{"formula": "conversion of adsorbed BH3 and adsorbed iodine into adsorbed BH2 and adsorbed HI on Mo(321)", "xc": "rev-vdW-DF2", "transition-state B–H bond length for the bond being broken [Å]": 3.13, "d_TS(H-I), forming bond [Å]": 1.71, "absolute value of the transition-state imaginary frequency, frozen slab [1/cm]": 170, "q_ads(TS), net Bader charge [e]": -0.92, "ΔZPE‡ (forward) [eV]": -0.14}